{"compound": "vanadium molybdenum oxide (V2MoO8)", "space_group": "No. 8", "method": "rVV10", "average interlayer spacing [angstrom]": 4.225}
{"compound": "ZrSnS4", "space_group": "C2/m", "method": "rev-vdW-DF2", "average interlayer spacing [angstrom]": 5.822}
{"compound": "NbZrS2Te2", "space_group": "No. 10", "method": "r2SCAN+D3(BJ)", "average interlayer spacing [angstrom]": 6.484}
{"compound": "SnSSe", "space_group": "No. 11", "method": "r2SCAN+D3(BJ)", "average interlayer spacing [angstrom]": 6.116}
{"compound": "lead tin iodide (PbSnI4)", "space_group": "No. 10", "method": "PBE+D3(BJ)", "average interlayer spacing [angstrom]": 6.964}
{"compound": "niobium molybdenum sulfide (NbMoS4)", "space_group": "No. 8", "method": "PBE+D3(BJ)", "average interlayer spacing [angstrom]": 5.836}
{"compound": "HfZrS2Se2", "space_group": "C2/m", "method": "PBE+D3(BJ)", "average interlayer spacing [angstrom]": 5.947}
{"compound": "Hf2ZrS6", "space_group": "C2/m", "method": "PBE+D3(BJ)", "average interlayer spacing [angstrom]": 5.752}
{"compound": "indium gallium aluminum sulfide (InGa2AlS6)", "space_group": "No. 8", "method": "PBE+D3(BJ)", "average interlayer spacing [angstrom]": 7.782}
{"compound": "ZrSe3 (zirconium triselenide)", "space_group": "No. 11", "method": "r2SCAN+D3(BJ)", "average interlayer spacing [angstrom]": 9.394}
{"compound": "lead tin sulfide (PbSnS2)", "space_group": "No. 11", "method": "rev-vdW-DF2", "average interlayer spacing [angstrom]": 5.844}
{"compound": "ordered SiAs0.5P0.5", "space_group": "No. 8", "method": "PBE+D3(BJ)", "average interlayer spacing [angstrom]": 6.600}